We ran ωB97X-D3(BJ) on the transition state of the gas-phase addition RuOF4 + HCl → Ru(OH)ClF4 (singlet path) (remark: a structure keeps a stray imaginary mode; spin-contaminated) and found that its abs(ν_imag) is 1200 cm-1, its total Hirshfeld charge of the reactant 1 fragment is -0.04 e and its magnitude of the net spin population on the first reactant's atoms is 0.00.
We ran ωB97X-V on the MoF6 + TiCl4 → MoClF5 + TiCl3F ligand-exchange transition state in the gas phase (2-step reaction in the singlet state, step 1) and found that its abs(ν_imag) is 63 cm-1 and its total Hirshfeld charge of the reactant 1 fragment is 0.03 e.
We ran ωB97X-D3(BJ) on the transition state of the gas-phase protolysis NiCp2 + CH3OH → Ni(CH3O)Cp + CpH (triplet path) and found that its abs(ν_imag) is 807 cm-1, its total Hirshfeld charge of the reactant 1 fragment is 0.12 e and its α minus β electron population on the first reactant's atoms is 1.90.
We ran ωB97X-D3(BJ) on the transition state of the gas-phase ligand exchange Ni(CH2CHCH2)Cp + Al(CH3)2Cl → NiCpCl + Al(CH2CHCH2)(CH3)2 (2-step reaction in the singlet state, step 1) (remark: spin-contaminated) and found that its abs(ν_imag) is 114 cm-1, its Ni–Al bond length (additional bond between the reactants) is 2.81 angstrom, its Mayer bond order of the additional Ni–Al bond between the two reactants is 0.12, its total Hirshfeld charge of the reactant 1 fragment is 0.25 e and its magnitude of the net spin population on the first reactant's atoms is 0.00.
When the transition state of the gas-phase reaction HfCp2Cl2 + cyclo[OSiH2OSiH2] → Hf(OSiH2OSiH2Cl)Cp2Cl (singlet path; second reactant: a molecular model of a siloxane ring of two Si; surface modeled: silica) is calculated with ωB97X-D3(BJ), the abs(ν_imag) is 103 cm-1 and the total Hirshfeld charge of the reactant 1 fragment is 0.21 e.